Simulation summary

Compound & System & Theory & Remark & Surface binding energy of the adsorbate, E$_b$ (negative if bound) [eV] \\
\hline
CH3CH2OH adsorbed on Mo(110) precovered with 2.3 acac per nm² & 1.75 nm² cell, acac: acetylacetonate & r2SCAN+rVV10//rev-vdW-DF2 & the same calculation in rev-vdW-DF2 missed its lab check on clean surfaces; the layer has a lower arrangement that the search missed & -1.15 \\